Computed values

An In atom (bonded to 5 O; 2.89 Å from the defect) at interstitial H (charge -1; as H on metal; nearest metals In at 1.9 Å, In at 2.0 Å, Zn at 2.7 Å, In at 2.9 Å and In at 3.5 Å) in indium zinc oxide (amorphous, 5 In per 1 Zn) was studied in HSE06 on r²SCAN geometries (remark: such values missed their lab check, which had only other elements; a learned potential made the glass; usually not the lowest form at this charge; includes a lasting rearrangement of the glass), where its ¹¹⁵In NQCC (C_Q) equals 285 MHz.

Within r²SCAN, an O atom (bonded to 1 In and 2 Ga; 1.99 Å from the defect) at an O vacancy (charge +2; the missing O was bonded to 2 In and 1 Ga; nearest metals Ga at 2.3 Å, In at 2.5 Å, Zn at 2.6 Å, In at 2.9 Å and Zn at 3.2 Å) in amorphous InGaZnO4 quenched at 3 K/ps (remark: such values missed their lab check; a learned potential made the glass; includes a lasting rearrangement of the glass) is found to have a nuclear quadrupole coupling constant C_Q of ¹⁷O of 4.43 MHz and a quadrupolar asymmetry of 0.25.

An ordered monolayer of the thiol C4H10S (R-SH → RS* + ½ H2, R = butyl) on tetragonal W2N of β-Mo2N type, bare (001) surface (3.64 molecules/nm², 2 per cell) was studied in rev-vdW-DF2 (remark: this kind of calculation missed its lab check), where its film thickness from the topmost atom of the uncoated substrate to the topmost atom of the monolayer, ignoring hydrogen equals 5.1 angstrom.

Within rev-vdW-DF2, an ordered monolayer of the phosphonic acid C10H6F17O3P (R-PO(OH)2 → RPO3H* + H*, R = 1H,1H,2H,2H-perfluorodecyl, H* on a surface anion) on pristine MgO(100) (3.25 molecules/nm², 2 per cell) (remark: this kind of calculation missed its lab check; such tilts were far too large) is found to have an average inclination of the tails to the substrate normal of 33.5 deg.

Within r²SCAN+rVV10, the band of the umbrella of CH3 bonded to C (one mode per cell) at the reacting site after the step (O)2Hf(NEtMe)2* + H2O → (O)2Hf(NEtMe)(OH)* + HNEtMe (earlier: Hf(NEtMe)4 binds at O-H and loses NEtMe as HNEtMe, then the grafted group loses NEtMe as HNEtMe to another O-H) on amorphous SiO2 surface model (OH coverage = 4.1 nm⁻²) (cell covering 1.5 square nanometres) (remark: such values missed their lab check in r2SCAN+rVV10; one small patch, and a learned potential made the glass; the product may have lower forms) is found to have a harmonic frequency of 1388 cm-1.

Within ωB97M-V/SMD//B3LYP-D4, Zn-O bond cleavage in Zn(OH)(H2O)2-OIn(OH)2(H2O) (a cluster model for In, Ga, Zn or Sn oxides such as IGZO or ITO) by HF2⁻ in aqueous solution (3 additional explicit water molecules, 1 M etchant, pathway in which the metal first binds the incoming group) (remark: this method missed its lab check; the change with temperature is unreliable; the metal has fewer neighbors than in many solids, so may react far more easily than its film; the metal may hold too few waters; ωB97M-V's barriers on metals are below measured ones; forms with a further bridge, which can be much lower, were left out) is found to have a Δ‡G at 80 °C (greatest increase from the reactants or any preceding local minimum, counting those off the path) of 31.1 kJ mol⁻¹ and a log10(k_Eyring/s⁻¹) per bond at 80 °C with 1 mol/L etchant of 8.3.

The H_i–Al_Si pair in zircon (ZrSiO4) (charge +1, spin 1/2, about C1 symmetry, nucleus: Zr with 8 O at 2.06 to 2.32 Å, 2.23 Å from the atom with the most spin) was studied in DD-PBE0 on HSE06 geometries, where its ⁹¹Zr quadrupole coupling constant C_Q equals -18.4 MHz and its integrated spin magnetization in the atom's Voronoi volume equals -0.010 electrons.

Within r²SCAN, an O atom (bonded to 3 In; 2.53 Å from the defect) at an O vacancy (charge 0; the missing O was bonded to 4 In; nearest metals In at 2.0 Å, In at 2.0 Å, In at 2.5 Å, In at 2.6 Å and In at 3.3 Å) in indium zinc oxide (amorphous, 2 In per 1 Zn) (remark: such values missed their lab check; a learned potential made the glass; it may ionize in a larger cell; includes a lasting rearrangement of the glass) is found to have a nuclear quadrupole coupling constant C_Q of ¹⁷O of 4.86 MHz and a quadrupolar asymmetry of 0.43.

Within r²SCAN-D4/SMD//B3LYP-D4, Si-Si cleavage by OH⁻(aq) in SiGe modeled as the Si(OH)3-Si(GeH3)3 cluster (3 additional explicit water molecules, 1 M etchant, associative mechanism) (remark: this method missed its lab check; the change with temperature is unreliable) is found to have a log10(k_Eyring/s⁻¹) per bond at 80 °C with 1 mol/L etchant of 4.1.

Within harmonic transition-state theory on rev-vdW-DF2, the reaction Ru(CH2CHCHCH2)(PhEt)* → Ru(PhEt)* + CH2CHCHCH2* on Ru(10-11) (PhEt: ethylbenzene) (remark: this method missed its lab check on barriers; an adsorbate's ring lies on the surface, and has nearly left its metal) is found to have a log10 k_fwd (s⁻¹) at 200 °C of 11.3, a log10 k_fwd (s⁻¹) at 300 °C of 11.6 and a log10 k_fwd (s⁻¹) at 400 °C of 11.8.

Within r²SCAN+rVV10, bare Ir(100) following sulfur adsorption, 13.6 × 10¹⁴ cm⁻² S added (simulation cell with a 1.18 nm² cross-section parallel to the surface) (remark: a rebuilt layer, which a real surface needn't reach; from a provisional projection) is found to have a pre-modification mean ICOHP of intact back bonds to Ir for lifted surface Ir coordinated by 4 added S of -1.69 eV and a ⟨ICOHP⟩ of intact backbonds to Ir after modification (lifted surface Ir bound to 4 added S) of -1.03 eV.

An ordered monolayer of the alcohol C8H18O (R-OH → RO* + ½ H2, R = octyl) on bare Ag(111) substrate (5.56 molecules/nm², 2 per cell) was studied in rev-vdW-DF2 (remark: this kind of calculation missed its lab check), where its film thickness from the topmost atom of the uncoated substrate to the topmost atom of the monolayer, ignoring hydrogen equals 10.4 angstrom.

Within r²SCAN, zinc replacing silicon at the Shockley partial of 30° character in silicon (Si) (Fd-3m) (Burgers vector 1/6⟨112⟩, line along ⟨110⟩, glide plane (111), core structure: glide set, with its core atoms paired along the line, one defect per 15.4 Å of line) (remark: this method missed its lab check) is found to have a binding energy to the dislocation (positive = attractive) at a Fermi level 0.14 eV above the VBM of 1.05 eV and a binding energy to the dislocation (positive = attractive) at a Fermi level 0.73 eV above the VBM of 0.47 eV.

a free-standing (010) slab of polar orthorhombic (Pca21) ZrO2 with 6 cation layers (polar c axis, 1 × (3 O → 2 N) per 27 Å² cell on each surface) was studied in PBEsol on r²SCAN+rVV10 geometries (remark: not checked against measurements; the bare film is only metastable), where its energy of the substituted film plus released H2O minus that of the bare film plus consumed NH3, per 3 O replaced by 2 N equals 4.388 eV.

Within LAK on r²SCAN geometries, an O atom (bonded to 3 In and 1 Zn; 2.43 Å from the defect) at an O vacancy with one H 4.2 Å away (charge +1; as H on metal; the missing O was bonded to 3 In and 1 Zn; the metals nearest to the vacant site are In at 2.0 Å, In at 2.3 Å, In at 2.5 Å, Zn at 2.6 Å and Zn at 2.6 Å) in indium zinc oxide (amorphous, 1 In per 1 Zn) (remark: such values missed their lab check; a learned potential made the glass) is found to have a nuclear quadrupole coupling constant C_Q of ¹⁷O of -2.48 MHz.

Within r²SCAN+rVV10 on rescaled r²SCAN geometries, one Ar atom captured by the Al monovacancy in Ni2Al3 (P-3m1) (lowest among the symmetry-inequivalent Al sites, Ar coordinated by 5 Al + 2 Ni, host Ni relaxed off ideal positions) (remark: not checked against measurements; includes the vacancy's move to another kind of site) is found to have an interstitial Ar–vacancy binding energy without zero-point correction (positive = attractive) of 3.51 eV and a vacancy trap binding energy for the argon interstitial (attraction positive, r2SCAN ZPVE included) of 3.52 eV.

A Si atom (in C3H9Si; bonded to 3 C, and to 3 Co of the surface) of the adsorbed product of the step SiHMe3 → SiMe3* + H* on bare Co(0001) (coverage 1.19 per nm²) was studied in RPBE ΔSCF on r²SCAN+rVV10 geometries (remark: its lab check passed, but had no case like this; the product may have lower forms), where its Si 2p3/2 BE (vs. E_F, one-point calibration to experiment) equals 99.50 eV.

A Zn atom (bonded to 4 O; 3.75 Å from the defect) at an O vacancy holding two H (charge +2; as one H on metal and a hydroxyl; the missing O was bonded to 2 In and 1 Ga; nearest metals Ga at 1.8 Å, In at 2.3 Å, In at 2.4 Å, Zn at 3.4 Å and Zn at 3.7 Å) in amorphous In-Ga-Zn oxide (In:Ga:Zn = 5:1:6) was studied in HSE06 on r²SCAN geometries (remark: such values missed their lab check; a learned potential made the glass), where its C_Q(⁶⁷Zn) equals 20.6 MHz.

the surface reaction SiH3Cl_ad → SiH3_ad + Cl_ad on Si-terminated WSi2(112) (tetragonal phase) in the presence of 6.4 coadsorbed Br per nm² (1.24 nm² of surface per periodic cell) was studied in optB88-vdW//rev-vdW-DF2 (remark: the same calculation in rev-vdW-DF2 missed its lab check on clean surfaces' barriers; the surface itself rearranges; the layer has a lower arrangement that the search missed; the layer rearranges into a higher form than its reference, and a lower one may exist), where its activation energy (E_a) relative to the adsorbed reactant state equals 1.81 eV.

a Si vacancy near the interface of Si2N2O on Si(001) (5.2 Å into the Si from interface 1, at a site bonded to 4 Si) was studied in HSE06 (remark: one site in one model; a nearby site is lower; a lower state of another sort isn't counted; this method missed its lab check), where its defect level for the vertical transition from charge 0 to -1, measured from the silicon valence band edge equals 1.24 eV, its relaxation energy after the vertical transition from charge 0 to -1 equals 0.27 eV, its defect level for the vertical transition from charge -1 to 0, measured from the silicon valence band edge equals 0.70 eV, its relaxation energy after the vertical transition from charge -1 to 0 equals 0.27 eV and its offset ΔQ of the potential energy minima in the configuration coordinate diagram, 0/-1 equals 3.2 amu^½ Å.

The reaction Si-H + H2 → Si-H + H2 of one molecule with one Si-H bond in hydrogenated amorphous silicon carbon nitride (SiCN:H) with 21 at.% H (model composition Si46N32C26H28) (scissile bond 1.47 Å, one site picked for a low-lying TS, Si reaction center bound to 1 H, 2 N and 1 C, departing H bound to 1 Si) was studied in rev-vdW-DF2 on r²SCAN+rVV10 geometries (remark: not checked against measurements; the glass is a bond-switching model; this glass's gap and easiest reactions may be those of defects), where its relative energy ΔE of the reactant complex (free gas + empty glass = 0) equals 0.88 eV.

CH2N(CH2)CH2 adsorbed on Al/Cu-terminated η2-CuAl(001) (axes b < c < a) was studied in optB88-vdW//rev-vdW-DF2 (remark: the same calculation in rev-vdW-DF2 missed its lab check), where its E_f [CH4(g)/NH3(g)/H2(g) reference] equals 2.51 eV.

An added B atom (bonded to 3 N at 1.46 to 1.50 Å; 6.6 Å into the amorphous Si3N4 from the interface) at a Si dangling bond (backed by three N) with B in place of the Si (charge -2; 6.6 Å into the amorphous Si3N4 from the interface) in a stack of SiO2-on-Si3N4 structure was studied in HSE06 (remark: one small model of the interface; its carriers may lie in a trap of the stack's own), where its ground-state IAO charge of B equals 0.43 e.

Within r²SCAN on HSE06 geometries, the F_i–Zn_In pair in bixbyite indium oxide (charge -1, spin 1/2, on the In site with 6 O at a mean 2.18 Å, about C1 symmetry, nucleus: In with 6 O at 2.13 to 2.27 Å, 2.27 Å from the atom with the most spin) is found to have an indium-115 quadrupole coupling constant eQV_zz/h of 89.4 MHz and an integrated spin magnetization in the atom's Voronoi volume of -0.004 electrons.